Calculations on Ti on CdSe(000-1) with DFT (r2SCAN) yield an interface energy of -1.39 J/m².